amorphous SiO2 with 4.1 OH per nm², reaction O-H* + Co(iPr-amd)2 → O-Co(iPr-amd)* + HiPr-amd (Co(iPr-amd)2 = bis(N,N'-diisopropylacetamidinato)cobalt) at a full inhibitor layer of (dimethylamino)trimethylsilane (bound by SiMe3(NMe2) + H* → SiC3H9* + C2H7N; 2.8 per nm²), less one molecule per cell,, 1.45 nm² cell, gas at 10 Pa | transition-state theory on rev-vdW-DF2//r2SCAN+rVV10 (remark: not checked against measurements; one patch of a glass that a learned potential made; the slab has a lower form; with estimated vibrations) | log10(r_net / s⁻¹) per site at 150 °C, competing reactions neglected -3.6 | log10(r_net / s⁻¹) per site at 250 °C, competing reactions neglected -3.9 | log10(r_net / s⁻¹) per site at 350 °C, competing reactions neglected -4.0
pristine TiN(100), reaction [C5H8N]* + Ru(tmm)(CO)3 → [C5H8N]Ru(tmm)(CO)2* + CO (Ru(tmm)(CO)3 = tricarbonyl(trimethylenemethane)ruthenium) at a full inhibitor layer of pentanenitrile (bound by BuCN → C5H8N* + ½ H2; 2.8 per nm²), 10 Pa gas pressure, 1.78 nm² cell | transition-state theory on rev-vdW-DF2//r2SCAN+rVV10 (remark: not checked against measurements; its electronic state is in doubt; with estimated vibrations) | log10(r_net / s⁻¹) per site at 150 °C, competing reactions neglected -16.3 | log10(r_net / s⁻¹) per site at 250 °C, competing reactions neglected -13.7 | log10(r_net / s⁻¹) per site at 350 °C, competing reactions neglected -11.8
bare Ru(0001), reaction [C4H10O3Si]H* + Hf(NMe2)4 → [C4H10O3Si]Hf(NMe2)3* + HNMe2 (Hf(NMe2)4 = tetrakis(dimethylamido)hafnium) at a full inhibitor layer of butyltrihydroxysilane (bound by Si(nBu)(OH)3 → SiC4H11O3* + ½ H2; 5.1 per nm²), less one molecule per cell,, 1.57 nm² cell, gas at 10 Pa | transition-state theory on optB88-vdW//r2SCAN+rVV10 (remark: not checked against measurements; a product has no bond to the surface, and might desorb; the reference layer relaxed to a lower form; with estimated vibrations) | log10(r_net / s⁻¹) per site at 150 °C, competing reactions neglected -5.3 | log10(r_net / s⁻¹) per site at 250 °C, competing reactions neglected -5.5 | log10(r_net / s⁻¹) per site at 350 °C, competing reactions neglected -5.7
amorphous Si3N4 surface with 4.3 NH2 nm⁻² and 4.3 NH nm⁻², reaction Si(NCO)4 → SiC4N4O4* (in which the surface's Si-N bond parts), 10 Pa gas pressure, 1.16 nm² cell | transition-state theory on rev-vdW-DF2//r2SCAN+rVV10 (remark: this method missed its lab check on sticking probabilities; its edge-sharing tetrahedra may be unusually reactive; one patch of a glass that a learned potential made; the adsorbed and transition states count from slightly different forms of the surface; the product can fall back, so it assumes a further step that takes 1 s; the reference surface relaxed to a lower form; the slab has a lower form; the surface rearranged as it relaxed; with estimated vibrations) | log10(r_net / s⁻¹) per site at 150 °C, competing reactions neglected -3.7 | log10(r_net / s⁻¹) per site at 250 °C, competing reactions neglected -3.8 | log10(r_net / s⁻¹) per site at 350 °C, competing reactions neglected -4.1 | log10(r_net / s⁻¹) per site at 450 °C, competing reactions neglected -5.6
Co (0001), bare, reaction C2H3O2* + H2O → AcOH + OH* at a full inhibitor layer of acetic acid (bound by AcOH → C2H3O2* + ½ H2; 6.8 per nm²), 10 Pa gas pressure, 1.47 nm² cell | transition-state theory on r2SCAN+rVV10 (remark: this method missed its lab check on layers' densities and losses; an upper limit; from a constrained structure, not a true saddle; other bonds change too; with estimated vibrations) | log10(r_net / s⁻¹) per site at 150 °C, competing reactions neglected 1.4 | log10(r_net / s⁻¹) per site at 250 °C, competing reactions neglected 2.0 | log10(r_net / s⁻¹) per site at 350 °C, competing reactions neglected 2.3 | log10(r_net / s⁻¹) per site at 450 °C, competing reactions neglected 2.5
bare W(110), reaction Hf(NMe2)4 → C8H23HfN4* + H* (by C-H scission; Hf(NMe2)4 = tetrakis(dimethylamido)hafnium) at a full inhibitor layer of 1-hexene (bound by BuCHCH2 → C6H11* + ½ H2; 3.4 per nm²), 1.48 nm² cell, gas at 10 Pa | transition-state theory on optB88-vdW//r2SCAN+rVV10 (remark: not checked against measurements; assumes that the H is carried off; the inhibitors move aside, over an unknown barrier; with estimated vibrations) | log10(r_net / s⁻¹) per site at 150 °C, competing reactions neglected -11.8 | log10(r_net / s⁻¹) per site at 250 °C, competing reactions neglected -10.9 | log10(r_net / s⁻¹) per site at 350 °C, competing reactions neglected -10.2
bare Mo(110), reaction [C6H17N2Si]* + Mo(MeCp)(CO)2(NO) → [C6H17N2Si]Mo(MeCp)(CO)(NO)* + CO (Mo(MeCp)(CO)2(NO) = dicarbonyl(methylcyclopentadienyl)(nitrosyl)molybdenum) at a full inhibitor layer of bis(dimethylamino)dimethylsilane (bound by SiMe2(NMe2)2 → SiC6H17N2* + ½ H2; 2.0 per nm²), 1.54 nm² cell, gas at 10 Pa | transition-state theory on rev-vdW-DF2//r2SCAN+rVV10 (remark: not checked against measurements; an unconfirmed saddle; the separated products may be too high; with estimated vibrations) | log10(r_net / s⁻¹) per site at 150 °C, competing reactions neglected -24.3 | log10(r_net / s⁻¹) per site at 250 °C, competing reactions neglected -20.5 | log10(r_net / s⁻¹) per site at 350 °C, competing reactions neglected -17.9
amorphous Al2O3 film surface with an areal OH density of 7.2/nm², reaction O-H* + WOCl4 → O-WOCl3* + HCl at a full inhibitor layer of (dimethylamino)trimethylsilane (bound by SiMe3(NMe2) + H* → SiC3H9* + C2H7N; 2.7 per nm²), less one molecule per cell,, 10 Pa gas pressure, 1.11 nm² cell | transition-state theory on rev-vdW-DF2//r2SCAN+rVV10 (remark: not checked against measurements; one patch of a glass that a learned potential made; the slab has a lower form; with estimated vibrations) | log10(r_net / s⁻¹) per site at 250 °C, competing reactions neglected 4.1 | log10(r_net / s⁻¹) per site at 400 °C, competing reactions neglected 3.7 | log10(r_net / s⁻¹) per site at 550 °C, competing reactions neglected 3.1
(0001) surface of wurtzite CoO bearing 5.7 bridging OH groups per square nanometre, representing cobalt native oxide, reaction O-H* + Hf(NMe2)4 → O-Hf(NMe2)3* + HNMe2 (Hf(NMe2)4 = tetrakis(dimethylamido)hafnium) at a full inhibitor layer of (dimethylamino)trimethylsilane (bound by SiMe3(NMe2) + H* → SiC3H9* + C2H7N; 2.8 per nm²), less one molecule per cell,, 10 Pa gas pressure, 1.40 nm² cell | transition-state theory on optB88-vdW//r2SCAN+rVV10 (remark: not checked against measurements; this method nearly closes the oxide's gap; with estimated vibrations) | log10(r_net / s⁻¹) per site at 150 °C, competing reactions neglected -0.1 | log10(r_net / s⁻¹) per site at 250 °C, competing reactions neglected -1.5 | log10(r_net / s⁻¹) per site at 350 °C, competing reactions neglected -2.4
amorphous Ta2O5 with 4.7 OH per nm² plus the O-MoOCl3* groups left by O-H* + MoOCl4 → O-MoOCl3* + HCl, reaction MoOCl3* + H2 → MoHOCl2* + HCl, 10 Pa gas pressure, 1.27 nm² cell | transition-state theory on ωB97M-V//r2SCAN+rVV10 (remark: not checked against measurements; a lower path may exist; one patch of a glass that a learned potential made; the precursor's own reaction is doubtful; the slab has a lower form) | log10(r_net / s⁻¹) per site at 150 °C, competing reactions neglected -10.5 | log10(r_net / s⁻¹) per site at 250 °C, competing reactions neglected -8.0 | log10(r_net / s⁻¹) per site at 350 °C, competing reactions neglected -6.3 | log10(r_net / s⁻¹) per site at 450 °C, competing reactions neglected -5.1
Cu (110), bare, reaction [C5H14NSi]* + HfCl4 → Cl* + [C5H14NSi]HfCl3* at a full inhibitor layer of (dimethylamino)trimethylsilane (bound by SiMe3(NMe2) → SiC5H14N* + ½ H2; 1.9 per nm²), 10 Pa gas pressure, 1.08 nm² cell | transition-state theory on r2SCAN+rVV10 (remark: not checked against measurements; from a constrained structure, not a true saddle; the product can fall back, so it assumes a further step that takes 1 s; the top may be a constrained point on the way into the layer; with estimated vibrations) | log10(r_net / s⁻¹) per site at 150 °C, competing reactions neglected -1.1 | log10(r_net / s⁻¹) per site at 250 °C, competing reactions neglected -2.9 | log10(r_net / s⁻¹) per site at 350 °C, competing reactions neglected -4.4
Si(100)-(2×1), with one NH2 and one H on each dimer, and every NH2 on the same side of the row, reaction N-H* + Hf(MeCp)2Me(OMe) → N-Hf(MeCp)2Me* + MeOH (Hf(MeCp)2Me(OMe) = methoxo(methyl)bis(methylcyclopentadienyl)hafnium), 1.18 nm² cell, gas at 10 Pa | transition-state theory on r2SCAN+rVV10 (remark: this method missed its lab check on sticking probabilities; a lower path may exist; crowded by its periodic images; with estimated vibrations) | log10(r_net / s⁻¹) per site at 150 °C, competing reactions neglected -8.1 | log10(r_net / s⁻¹) per site at 250 °C, competing reactions neglected -7.4 | log10(r_net / s⁻¹) per site at 350 °C, competing reactions neglected -6.9 | log10(r_net / s⁻¹) per site at 450 °C, competing reactions neglected -6.5
Ge(100)-(2×1):H with one H per dimer atom, reaction Si2H6 → SiH3* + SiH3*, 10 Pa gas pressure, 1.28 nm² cell | transition-state theory on r2SCAN+rVV10 (remark: this method missed its lab check on sticking probabilities; a lower path may exist; the product can fall back, so it assumes a further step that takes 1 s; with estimated vibrations) | log10(r_net / s⁻¹) per site at 150 °C, competing reactions neglected -24.9 | log10(r_net / s⁻¹) per site at 250 °C, competing reactions neglected -21.9 | log10(r_net / s⁻¹) per site at 350 °C, competing reactions neglected -20.2 | log10(r_net / s⁻¹) per site at 450 °C, competing reactions neglected -19.0
bare a-HfO2, reaction HfCp(NMe2)3 → Hf(C5H5)(NMe2)2* + NMe2* (HfCp(NMe2)3 = (cyclopentadienyl)tris(dimethylamido)hafnium), 10 Pa gas pressure, 1.19 nm² cell | transition-state theory on HSE06-D3(BJ)//r2SCAN+rVV10 (remark: r2SCAN+rVV10 missed its lab check on sticking probabilities; crowded by its periodic images; one patch of a glass that a learned potential made) | log10(r_net / s⁻¹) per site at 150 °C, competing reactions neglected 4.1 | log10(r_net / s⁻¹) per site at 250 °C, competing reactions neglected 4.1 | log10(r_net / s⁻¹) per site at 350 °C, competing reactions neglected 4.0 | log10(r_net / s⁻¹) per site at 450 °C, competing reactions neglected 4.0
disordered RuO2 layer on Ru(0001), with 3.8 OH per nm² (a model of ruthenium's native oxide), reaction C3H9OSi* + H2 → C3H10OSi + H* at a full inhibitor layer of (dimethylamino)trimethylsilane (bound by SiMe3(NMe2) + H* → SiC3H9* + C2H7N; 2.5 per nm²), 1.57 nm² cell, gas at 10 Pa | transition-state theory on optB88-vdW//r2SCAN+rVV10 (remark: r2SCAN+rVV10 missed its lab check on layers' densities and losses; an unconfirmed saddle; its electronic state is in doubt; one patch of a glass that a learned potential made; the loss may only thin the layer; the saddle covers only part of the step; the top comes before the co-reactant splits; with estimated vibrations) | log10(r_net / s⁻¹) per site at 150 °C, competing reactions neglected -3.3 | log10(r_net / s⁻¹) per site at 250 °C, competing reactions neglected -1.0 | log10(r_net / s⁻¹) per site at 350 °C, competing reactions neglected 0.3 | log10(r_net / s⁻¹) per site at 450 °C, competing reactions neglected 1.1